Calculated properties

Task: estimate the r²SCAN+D4 result for Cs₂TeCl₄Br₂(100) surface in I4/mmm, tetragonal (thickness t = 3.8 Å).
Answer: ionisation energy 6.49 eV

Q: What does r²SCAN+SOC give for yttrium at the silver position in Ti₂Ag in I4/mmm, tetragonal (1/9 substitution)?
A: The mean density of states in a window of roughly ±0.4 eV centred on E_F is 0.862 states/eV per atom.

Task: estimate the WC result for manganese at the chromium position in Ti₂CrIr in P4/mmm, tetragonal (25% Mn-doped) (remark: doubtful).
Answer: total spin moment m_s of the cell 0.894 μB and largest local magnetic moment (spin contribution) 0.350 μB

Task: estimate the HSE06 hybrid DFT result for Pb₂SnSe₃(010) surface in Cmmm, orthorhombic (thickness t = 9.1 Å).
Answer: ionisation energy 4.36 eV

Q: What does WC give for chlorine at the selenium position (site 1 of 4) in CdZn₅S₂Se₄ in P3m1, trigonal (1/12 substitution) (remark: doubtful: it includes the strain energy of another functional's geometry)?
A: The substitution energy is 1.20 eV.

Q: What does DFT-LDA give for Ir₂Rh(001) surface in Immm, orthorhombic (thickness t = 4.0 Å)?
A: The mean density of states in a window of roughly ±0.2 eV centred on E_F is 1.955 states/eV per atom.

Q: What does r2SCAN meta-GGA give for Sr substituting for Ca in 6R-CaSi2 in R-3m (1 in 8)?
A: The substitution energy is 0.14 eV.

Task: estimate the vdW-DF-cx result for the (010) surface of Na6CdGe2 in C2/m (7.8 Å film) (remark: doubtful: it includes the strain energy of another functional's geometry).
Answer: E_surf 0.57 J/m2

Task: estimate the DFT-LDA result for a neutral oxygen interstitial in CaPbSn₂O₆ in Amm2, orthorhombic (30-atom host supercell, chemical potentials taken from the elemental phases) (remark: doubtful: it includes the strain energy of another functional's geometry).
Answer: energy of formation -0.09 eV

Task: estimate the r2SCAN meta-GGA result for the (100) surface of Cu2AlBSe4 in I-4 (10.8 Å film).
Answer: E_surf 0.89 J/m2

Task: estimate the r2SCAN meta-GGA result for TaV₄Ni in Cmmm, orthorhombic.
Answer: average volume per atom 13.6 A^3/atom

Q: What does optPBE-vdW give for Cs₂NaFeH₆ in P3̄m1, trigonal (remark: doubtful: the cell's symmetry or starting geometry may have kept it from a lower structure)?
A: The calculated energy band gap is 0.00 eV.